Computed values

We ran PET-OMat-S (machine-learned potential) on the (10-10) NiAs-type NbS surface (11.3 Å thick film) and found that its surface energy is 0.76 J/m².
We ran HSE on the (10-10) Rh3MgCa2 surface (P63/mmc, #194) (9.5 Å thick film) (remark: doubtful: it includes the strain energy of another functional's geometry) and found that its surface energy is 1.18 J/m².
When the (11-20) surface of BaRhZn2 (R3m) (8.7 Å film) is calculated with SG4 (remark: doubtful: it includes the strain energy of another functional's geometry), the surface energy is 0.89 J/m².
When the (110) Bi2SnCd surface (I-42d, #122) (7.1 Å thick film) is calculated with PET-OMAD-S (machine-learned potential), the surface energy is 0.31 J/m².